Within HSE, ordered ZnGe₀.₅Si₀.₅As₂ in No. 121 is found to have an electron effective mass m* of 0.16 m_0.
Within GGA-PBEsol, ordered Ga₀.₂₅Al₀.₇₅P₀.₅As₀.₅ in No. 25 is found to have an atomic volume of 21.6 Å^3/atom.